Computed values

According to HSE06 + transition-state theory with a kT/h prefactor, an O3≡Si• dangling bond near the SiO2/Si0.75Ge0.25(110) interface, with the Si0.75Ge0.25 pseudomorphically strained to Si (4.3 Å into the amorphous SiO2 from interface 2, total charge 0, reaction: Si-H + HF → Si-F + H2) (remark: one path at one site in one model; not checked against measurements) has a decadic logarithm of the forward rate constant in 1/s, corrected for zero-point energy, at 125 °C of -7.1 and a decadic logarithm of the forward rate constant in 1/s, corrected for zero-point energy, at 400 °C of 1.3.
According to harmonic transition-state theory on RPBE//rev-vdW-DF2, the reaction Ni(tmeda)Cl2* → Ni(CH3N(CH2)CH2CH2N(CH3)CH3)Cl2* + H* on Ni/Si-terminated NiSi(111) precovered with 5.2 Cl per nm² (1.54 nm² cell, tmeda: tetramethylethylenediamine) (remark: the layer rearranges into a higher form than its reference, and a lower one may exist; the search may have missed a lower arrangement of the layer; may be too fast, as any rise to the separated fragments isn't counted; may be bound too weakly, as this method favours another spin) has a log10 of the reactive sticking coefficient at 300 °C, neglecting site blocking by the layer of -33.4.
According to HSE, C on N's site in BN (F-43m) (net spin 1 μB at charge 0 and 0 μB at charge -1) has an offset ΔQ of the potential energy curve minima for charge states 0 and -1 of 0.60 amu^½ Å and a ΔR_max between charge states 0 and -1 of 0.10 Å.
At the DD-r²SCAN level, a substitutional Sb impurity next to a C interstitial in diamond cubic Si (minimum-energy configuration at every charge state) shows a defect relaxation volume for q = 0 of 18.8 Å³, a min. slope of formation energy vs. (001) biaxial tensile strain across orientational variants of the defect, charge 0 of -241 meV/%, a largest (most positive or least negative) strain derivative of the formation energy among defect orientations, (001) biaxial tension, q = 0 of 40 meV/%, a strain derivative of the defect formation energy for uniaxial stress along [110] (tensile strain positive), charge state 0, minimum over defect orientations of -122 meV/% and a dE_f/dε for uniaxial stress ∥ [110] (ε > 0 in tension, q = 0, max. over orientations) of 56 meV/%.
According to RPBE, an ordered alloy formed by replacing 1 out of every 16 Ge atoms with Se in Ge (Fd-3m) (F-43m Ge15Se cell, zero net charge, (111)[11-2] shear deformation with all other strains free to relax) has a true shear stress at a shear strain of 21% of 3.03 GPa, a true shear stress at a shear strain of 24.5% of 3.37 GPa, a true shear stress at a shear strain of 28% of 3.61 GPa, a true shear stress at a shear strain of 31.5% of 3.73 GPa, a true shear stress at a shear strain of 35% of 3.72 GPa and a true shear stress at a shear strain of 38.5% of 2.92 GPa.
At the harmonic transition-state theory on optB88-vdW//rev-vdW-DF2 level, the reaction Ni(CH2CHCH2)2* → Ni(CH2CHCH2)* + CH2CHCH2* on Ni-terminated δ-Ni2Si(100) (axes b < a < c) precovered with 2.9 CH2CHCH2 per nm² (1.05 nm² cell) (remark: the same calculation in rev-vdW-DF2 missed its lab check on clean surfaces' barriers; the saddle has no imaginary mode on a rigid slab; may be too fast, as any rise to the separated fragments isn't counted) shows a log10(k_f/s⁻¹) at 200 °C of 2.9, a log10(k_f/s⁻¹) at 300 °C of 4.7, a log10(k_f/s⁻¹) at 400 °C of 5.9 and a log10 of the reactive sticking coefficient at 300 °C, neglecting site blocking by the layer of -5.6.
At the B3LYP-D4/C-PCM level, the aqueous cleavage of the Si-O bond of Si(OH)3-OB(OH)3⁻ (a cluster model of borosilicate glass) by HF2⁻ with NH4⁺ (reactants plus 3 explicit H2O, preformed etchant complex conc. 1 M, associative mechanism) (remark: this method missed its lab check) shows a Gibbs free energy at 25 °C of the upper point relative to the lower point (points taken from the ωB97M-V barrier) of 43.4 kJ/mol.
At the r²SCAN level, C_O near the a-HfO2/a-In2O3 interface (in the amorphous In2O3, 6.4 Å away from interface 1) (remark: one site in one model; one charge is only metastable; includes a wider rearrangement of the stack; a lower state of another sort isn't counted; an unsure charge correction; the same calculation in HSE06 missed its lab check) shows a Fermi level above the amorphous In2O3 VBM at which charge states +6 and +5 have equal formation energy of 3.48 eV.
According to HISS + transition-state theory with r²SCAN prefactors, interstitial H in amorphous In-Ga oxide (In:Ga = 1:5) (mean over sites) (remark: a learned potential made the glass; not checked against measurements; a larger cell would probably lower r2SCAN's barrier at some sites) has a log10 of the hop rate (s⁻¹) for the lowest-barrier jump of metal-bound H to form a hydroxyl, charge state -1, 100 °C of -4.3 and a log10 of the hop rate (s⁻¹) for the lowest-barrier jump of metal-bound H to form a hydroxyl, charge state -1, 250 °C of 0.8.
According to r²SCAN, Co on an Al site at the Σ3 (112)[1-10] symmetric tilt grain boundary of L1_2-ordered Al3Sc (site of lowest segregation energy, one solute atom per 1.64 nm²) has a distance from the Co solute to the nearest Al atom of 2.53 Å, a distance from the Co solute to the nearest Sc atom of 2.70 Å, a Hirshfeld magnetic moment of the Co solute of 1.13 μB and a cobalt solute atomic volume from Voronoi analysis of 14.7 Å³.
According to DD-PBE0 on r²SCAN+rVV10 geometries, 2 Nb_Mg + 6 Li_Mg in 16-formula-unit rock-salt MgO (lowest arrangement found, stress-free, space group Fmmm) (remark: not checked against measurements) has a calculated E_g of 5.71 eV.
According to optB88-vdW//rev-vdW-DF2, WCl6 adsorbed at 3.2 N(CH3)2 nm⁻² precoverage on the Si-terminated tetragonal WSi2(112) surface (in-plane cell area 1.24 nm²) (remark: the same calculation in rev-vdW-DF2 missed its lab check on clean surfaces; it may split as it lands) has an E_ad (negative = bound) of -2.40 eV.
At the RPBE//rev-vdW-DF2 level, the reaction Ti(C6H6)2* → Ti(cyclo[CCHCHCHCHCH])(C6H6)* + H* on N/Ti-terminated TiN(100) (remark: the barrier may be too low, as DFT didn't follow the whole path; the reactant is unbound in this method, so this means little) shows an E_TS − E_IS, with the adsorbed reactant as initial state of 1.00 eV.
According to B2GP-PLYP-D3(BJ)//ωB97X-D3(BJ), the gas-phase dissociative electron attachment e⁻ + Ti(CH2Ph)Cl3 → TiCl3 + CH2Ph⁻ (remark: not checked against measurements) has a thermodynamic threshold energy at 0 K of 1.23 eV.
According to DD-r²SCAN, a vacancy of Te next to a vacancy of Te in ZnTe (F-43m) (in its lowest form at each charge) (remark: not checked against measurements) has a min eig(P_ij), elastic dipole tensor, q = +2, E_F − E_VBM = 0 (positive for expansion) of 3.7 eV, a median eigenvalue of P_ij for q = +2 and E_F = E_v (positive = lattice expansion) of 7.4 eV and a largest principal value of the elastic dipole tensor in charge state +2 with the Fermi level at the VBM (positive for lattice expansion) of 8.6 eV.
According to RPBE, Ca2 Cd1 Pt2 (Immm) has a unit cell dimension a of 4.5264 Å, a length of lattice vector b of 5.9998 Å and a lattice parameter c of 8.7096 Å.
At the r²SCAN level, an O vacancy near the interface of amorphous HfO2 on amorphous SiO2 (0.8 Å into the amorphous SiO2 from interface 1) (remark: one site in one model; shallow levels aren't counted; a nearby site is lower; a lower state of another sort isn't counted) shows a thermodynamically stable charge state with E_F at the valence band maximum of amorphous HfO2 of 2 e and a stable charge state at the CBM of amorphous HfO2 of 0.00 e.
At the r²SCAN+rVV10 level, the band of the antisymmetric W-F stretch of F bonded to Mo and W (mixed with the Mo-F stretch of F bonded to Mo and W; one mode per cell) at the reacting site after the step WF4* → WF3* + F* (earlier: WF6 dissociates at its bond to F, then the fragment gives F to the face) on uncovered (110) face of molybdenum (in-plane cell area of 1.1 nm²) (remark: such values missed their lab check in r2SCAN+rVV10; the product may have lower forms) shows a harmonic wavenumber of 495 cm^-1.
According to r²SCAN+rVV10, an unsupported 6-cation-layer (100) slab cleaved from ferroelectric o-HfO2 (Pca21) (top and bottom surfaces each with 2 adsorbed NH3 per 25 Å² cell, polar direction c) (remark: not checked against measurements; it may have no barrier to the lower form; only metastable) has an in-plane surface stress τ in the direction of the 5.01 Å cell vector (positive in tension) of 0.02 N/m, a surface stress ⊥ 5.01 Å cell edge (+ tensile, − compressive) of -1.76 N/m and an absolute in-plane shear surface stress parallel to the 5.01 Å cell edge of 2.29 N/m.
According to harmonic transition-state theory on optB88-vdW//rev-vdW-DF2, the reaction SiH2Cl2* → SiH2Cl* + Cl* on Si-terminated C54-TiSi2(111) precovered with 5.9 I per nm² (1.36 nm² cell) (remark: the same calculation in rev-vdW-DF2 missed its lab check on clean surfaces' barriers; the surface itself rearranges; the layer rearranges into a lower form than its reference; the layer has a lower arrangement that the search missed; counts from the reactant's rearranged layer; the saddle is mainly another motion than the bond's breaking) has a log10(k_f/s⁻¹) at 200 °C of -3.8, a log10(k_f/s⁻¹) at 300 °C of -1.2 and a log10(k_f/s⁻¹) at 400 °C of 0.6.
According to RPBE+D4, B substituting for Si at the coincidence interface of tetragonal MoSi2(110) with two sheets of graphene (one solute atom per 0.71 nm², matched at 4:13 surface cells, rotated by 13.9°, graphene strained by 2.1% and 1.8%) (remark: not checked against measurements; an idealized interface, with no sites tried inside the graphene; the solute relaxes over 1 Å off that site) has a segregation energy at the most stable site, relative to a substitutional site in bulk MoSi2 (negative = favorable segregation) of 0.00 eV.
According to RPBE on r²SCAN geometries, a Ni interstitial in C1 Mo1 (P-6m2) (remark: not checked against measurements) has a solution energy of Ni relative to bulk Ni of 5.00 eV.
At the r²SCAN level, a Ga atom (bonded to 5 O; 3.78 Å from the defect) at interstitial H (charge -1; as H on metal; nearest metals Ga at 1.7 Å, Zn at 1.9 Å, Zn at 2.6 Å, Ga at 3.1 Å and Ga at 3.3 Å) in amorphous multicomponent oxide with In, Ga and Zn cations in a mole ratio of 1:4:1 (remark: not checked against measurements; a learned potential made the glass; usually not the lowest form at this charge; without the cell's charged background, about 0.2 eV higher per unit of positive charge; with the core hole its sign may differ) shows an initial-state Ga 1s core-level binding energy shift relative to the Ga average in the defect-free film of -0.42 eV and a defect-induced initial-state shift in the Ga 1s binding energy of the same atom of -0.41 eV.
According to r²SCAN+rVV10, the short-circuited TaN(111)/wz-Al0.67Sc0.33N(0001)/TaN(111) heterostructure with each electrode terminated by its Ta plane (8 cation planes thick, ordered alloy with zigzag chains of the rarer cation, rock-salt TaN strained to fit the film, abrupt single-domain model, polarized from bottom to top, with one N vacancy in the outermost layer at the top interface, one per 55 Å², neutral cell) (remark: not checked against measurements; the electrode is strained by up to 5.4%; an electrode reconstructed) has a vacancy formation energy E_f (N2 reference at 0 K, no correction) of 3.69 eV, a ΔN_e (Bader, defect to bottom electrode's own atoms) of 0.02 and a defect-induced Bader electron gain of the top electrode's own atoms of 0.17.